DFT results

Calculations on ordered GeS$_{0.4}$Se$_{0.2}$Te$_{0.4}$ in C2/m, #12 with HSE06 yield a calculated VBM–CBM gap of 0.46 eV. With HSE06+D3, we obtain for Te$_{2}$Se in R3m, #160 (at 1 GPa) a calculated lowest direct bandgap of 0.978 eV.